First-principles data

1. amorphous InGaZnO4 with a low mass density of 4.75 g cm⁻³, O atom (bonded to 1 In, 1 Ga and 1 Zn at 1.81 to 2.14 Å), quenched structure 8, no defects: r2SCAN with semicore states (remark: such values missed their lab check; a learned potential made the glass) C_Q(¹⁷O) 5.23 MHz
2. amorphous multicomponent oxide with In, Ga and Zn cations in a mole ratio of 3:1:2, O atom (bonded to 2 In and 2 Zn at 1.89 to 2.40 Å), quenched structure 7, no defects: HSE06 on r2SCAN geometries (remark: such values missed their lab check; a learned potential made the glass) C_Q(¹⁷O) -2.40 MHz
3. amorphous multicomponent oxide with In, Ga and Zn cations in a mole ratio of 4:1:1, O atom (bonded to 4 In; 2.87 Å from the defect) at an O vacancy (charge +2; the missing O was bonded to 3 In and 1 Zn; nearest metals Zn at 2.1 Å, In at 2.4 Å, In at 2.7 Å, In at 2.8 Å and Ga at 3.2 Å): HSE06 on r2SCAN geometries (remark: such values missed their lab check; a learned potential made the glass; includes a lasting rearrangement of the glass) C_Q(¹⁷O) -2.98 MHz
4. amorphous multicomponent oxide with In, Ga and Zn cations in a mole ratio of 2:2:1, O atom (of a hydroxyl; neighbours Ga at 1.88 Å (which has 4 O), In at 2.13 Å (5 O); H at 0.972 Å; 0.97 Å from the defect) at interstitial H (charge -1; as a hydroxyl; nearest metals Ga at 2.3 Å, In at 2.7 Å, Ga at 2.9 Å, In at 2.9 Å and Ga at 2.9 Å): LAK on r2SCAN geometries (remark: such values missed their lab check; a learned potential made the glass; metals trap two of the electrons, and in HSE06 such forms are almost never as stable as charge +1; the sign means little, as η is near 1) C_Q(¹⁷O) 6.53 MHz, quadrupole asymmetry parameter η 0.94
5. amorphous indium gallium oxide with an atomic In:Ga ratio of 2:1, O atom (bonded to 3 In and 1 Ga at 1.94 to 2.34 Å), quenched structure 1, no defects: LAK on r2SCAN geometries (remark: such values missed their lab check; a learned potential made the glass) C_Q(¹⁷O) 2.39 MHz
6. amorphous In-Ga oxide (In:Ga = 1:1), O atom (bonded to 3 In at 2.04 to 2.08 Å), defect-free, quenched sample 2: r2SCAN with semicore states (remark: such values missed their lab check; a learned potential made the glass) C_Q(¹⁷O) 5.95 MHz